Calculated properties

SnSi8C (space group R3m), -1.6% uniaxial strain along [11-20]; DFT-r2SCAN; mean transverse strain 0.390 %
tetragonal HfZrPt₂AlBi (space group I4̄), +2% uniaxial strain along [001]; DFT-r2SCAN; mean transverse strain -0.626 %
trigonal Hg₃Zn₃S₄Se₂ (space group P3m1), +1.5% uniaxial strain along [11-20]; DFT-HSE06; mean transverse strain -0.485 %
trigonal Pb₅SnS₃Te₃ (space group P3m1), +2.4% uniaxial strain along [0001]; DFT-HSE06; mean transverse strain -0.630 %
tetragonal MnIrCoAl (space group P4/nmm), +0.8% uniaxial strain along [001]; DFT-PBEsol; mean transverse strain -0.289 %
wurtzite MgSe (space group P6₃mc), -0.75% uniaxial strain along [1-100]; DFT-PBEsol; mean transverse strain 0.277 %
rhombohedral VZrCN (space group R3m), -0.5% uniaxial strain along [0001]; DFT-r2SCAN; mean transverse strain 0.127 %
trigonal Hg₃Zn₃Se₄Te₂ (space group P3m1), -3% uniaxial strain along [0001]; DFT-r2SCAN; mean transverse strain 0.936 %
2H-NbSe₂, -1% uniaxial strain along [11-20]; r²SCAN+D3(BJ); mean transverse strain 0.231 %
rhombohedral ordered Ba₀.₅Ca₁.₅Rh₃Cu (space group R3m), -1.2% uniaxial strain along [0001]; DFT-r2SCAN; mean transverse strain 0.312 %
hexagonal NbMoIr₆ (space group P6̄m2), +0.8% uniaxial strain along [1-100]; DFT-r2SCAN; mean transverse strain -0.184 %
tetragonal Hf₄ZrRh (space group P4/mmm), +1% uniaxial strain along [001]; DFT-r2SCAN; mean transverse strain -0.347 %
Hg4ZnSeTe4 (space group R3m), +1% uniaxial strain along [0001]; DFT-r2SCAN; mean transverse strain -0.290 %
tetragonal UGeSe (space group I4/mmm), +1.5% uniaxial strain along [001]; DFT-PBEsol; mean transverse strain -0.265 %
VPt3Se6Te2 (space group P3m1), +1% uniaxial strain along [11-20]; r²SCAN+D3(BJ); mean transverse strain -0.465 %
SnC9Si2 (space group P-4m2), +1.2% uniaxial strain along [110]; DFT-r2SCAN; mean transverse strain -0.256 %
tetragonal Cr₈Ir (space group I4/mmm), +1.5% uniaxial strain along [001]; DFT-r2SCAN; mean transverse strain -0.379 %
FeNi6Ge (space group P4/mmm), +0.8% uniaxial strain along [001]; DFT-PBEsol; mean transverse strain -0.288 %
Hg3SSe2 (space group P3m1), -2% uniaxial strain along [0001]; DFT-r2SCAN; mean transverse strain 0.645 %
hexagonal Sc₃As₂Se (space group P6₃/mmc), -3% uniaxial strain along [0001]; DFT-r2SCAN; mean transverse strain 0.827 %
monoclinic RbUO₃Cl (space group P2₁/m), +3% uniaxial strain along [100]; DFT-r2SCAN; mean transverse strain -0.717 %
trigonal Hf₄SnS₄Se₆ (space group P3m1), +2% uniaxial strain along [1-100]; r²SCAN+rVV10; mean transverse strain -0.408 %
tetragonal CoPt₂Ni₃Si₆ (space group P4mm), +0.5% uniaxial strain along [110]; DFT-r2SCAN; mean transverse strain -0.092 %
Hg3Zn2S5 (space group I-4m2), +0.5% uniaxial strain along [001]; DFT-HSE06; mean transverse strain -0.199 %
tetragonal YFe₂GeP (space group I4mm), +1.2% uniaxial strain along [110]; DFT-r2SCAN; mean transverse strain -0.294 %
tetragonal Rb₂CoF₄ (space group I4/mmm), -2% uniaxial strain along [110]; DFT-r2SCAN; mean transverse strain 0.531 %
trigonal ordered Cd₀.₇₅Zn₀.₂₅S₀.₇₅Te₀.₂₅ (space group P3m1), +1% uniaxial strain along [11-20]; DFT-r2SCAN; mean transverse strain -0.339 %
tetragonal YPd₆Sb (space group P4/mmm), -2.4% uniaxial strain along [001]; DFT-r2SCAN; mean transverse strain 0.971 %
Ti5Mo3 (space group P4/mmm), -2.25% uniaxial strain along [001]; DFT-r2SCAN; mean transverse strain 0.798 %
tetragonal Zr₂Si (space group I4/mcm), -2.4% uniaxial strain along [110]; DFT-r2SCAN; mean transverse strain 0.581 %
trigonal CdLaAu₂Zn₂ (space group P3̄m1), +1.5% uniaxial strain along [11-20]; DFT-r2SCAN; mean transverse strain -0.529 %
rutile VO2 (space group P42/mnm), +1.2% uniaxial strain along [110]; DFT-r2SCAN; mean transverse strain -0.164 %